First-principles data

TaPd17Zn7Al7 (space group F-43m); DFT-r2SCAN; volumetric mass density: 9.54 g/cm³; ΔE vs. competing phases: 55 meV atom⁻¹; cohesive energy Ec: 4.21 eV atom⁻¹; DOS at the Fermi level: 0.28 per eV per atom
MoFe17NiAs10 (space group P2); DFT-r2SCAN (remark: the magnetic order is undecided); maximum atomic magnetic moment μ_max: 2.95 μB; saturation magnetic polarisation Js: 1.33 T; magnitude of the spin polarisation P at the Fermi energy: 24 %; magnetic energy difference ΔE = E_other − EFM (lowest-energy other order): 0.0 meV per magnetic atom
ordered Dy5Ge0.5Si4.5O17 (space group Cm); DFT-r2SCAN; average volume per atom: 13.2 A^3/atom
In3AsSe3 (space group Pm); r²SCAN+rVV10; average volume per atom: 29.1 A^3/atom
YBi2Mn3O11(111) slab (space group Pn-3); DFT-r2SCAN; E_surf: 0.76 J/m2
Sc3Hf2Si3(10-10) slab (space group P63/mcm); DFT-r2SCAN; E_surf: 1.70 J/m2
Y2RuCu(111) slab (space group Fm-3m); DFT-r2SCAN; r2SCAN molecular adsorption energy of CH4: -0.20 eV
N2H8ThW6S20Br8Cl6(001) slab (space group P-1), against: water; band alignment (HSE06, as a correction to r²SCAN+rVV10) (remark: from the mean of two faces 0.6 eV apart); HSE06 driving force for photocatalytic H₂ evolution at pH 7: 1.19 eV; HSE06 driving force for water oxidation at pH 7: 0.62 eV; HSE06 limiting driving force for water splitting at pH 7 on the most stable surface: 0.62 eV
Ti2ON (space group P-62m); DFT-r2SCAN; average volume per atom: 10.4 A^3/atom
Y13HfGe7Se7(010) slab (space group C2); RPBE; RPBE-calculated hydrogen adsorption energy ΔE_H*: -0.03 eV
WN2 (space group P6422); DFT-HSE06; computed band gap: 1.61 eV
BaGdO2F (space group Imma); PBEsol ΔSCF; Ce³⁺ Stokes shift: 1.09 eV
Ta2Mo16H3Te24 (space group P-1), (001) surface; DFT-r2SCAN; work function Φ: 5.02 eV
Ag2WO4 (space group Fd-3m); DFT-PBEsol; total magnetic moment per atom: 0.00 Bohr magnetons per atom
AlAsO3 (space group P6322); r²SCAN+rVV10; average volume per atom: 12.3 A^3/atom
CsRbAuTl2In4 (space group P4/nmm); r²SCAN+rVV10; total magnetic moment per atom: 0.00 Bohr magnetons per atom
NiTi2O6 (space group P42/mnm); r²SCAN+U; volumetric mass density: 4.69 g/cm³; ΔE vs. competing phases: 132 meV atom⁻¹; DOS at the Fermi level: 0.01 per eV per atom
Be2BPN4 (space group I-4); r²SCANh; computed band gap: 5.12 eV
ReOs3 (space group P63/mmc); DFT-PBEsol; computed band gap: 0.00 eV
Sr3Be2ZnSi3(011) slab (space group Cmcm); DFT-r2SCAN; E_surf: 0.96 J/m2
Tl4HfS4 (space group P21/c); r²SCAN+rVV10; computed band gap: 2.53 eV
Pt3AgSn4(10-11) slab (space group P-3m1); DFT-r2SCAN; E_surf: 0.95 J/m2
Rb3BO3 (space group P21/c); DFT-r2SCAN; volumetric mass density: 3.89 g/cm³; ΔE vs. competing phases: -98 meV atom⁻¹; cohesive energy Ec: 4.47 eV atom⁻¹
Nb8AsS (space group P4mm); DFT-r2SCAN; shear elastic modulus: 36 GPa; modulus of elasticity: 99 GPa
AgHgVO4(011) slab (space group Pnma); DFT-r2SCAN; E_surf: 0.47 J/m2
L12 MnPt3 (space group Pm-3m); DFT-r2SCAN; formation enthalpy: -0.52 eV atom⁻¹
Ca10Ti9H4O26 (space group Pm); r²SCAN+U; total magnetic moment per atom: 0.00 Bohr magnetons per atom
PbGaF7 (space group Imma), (110) surface; band alignment in G0W0 (on r²SCAN's bands); ionization energy (G0W0): 12.90 eV; electron affinity χ of the lowest-energy surface from G_0W_0: 5.85 eV
Ga2AlIrO6(100) slab (space group P21/m); the study of adsorption in HSE06+D4 (starting from r²SCAN's structures) (remark: at this coverage); hydrogen adsorption energy E_ads at the HSE06-D4 level: 1.72 eV
LaC (space group I4/mmm); r²SCAN+rVV10; formation enthalpy: 0.23 eV atom⁻¹
ordered HgSn0.5Ge0.5As2(211) slab (space group I-4); r²SCAN+rVV10; E_surf: 0.60 J/m2
GeAs(001) slab (space group C2/c); DFT-r2SCAN; ionization potential: 5.33 eV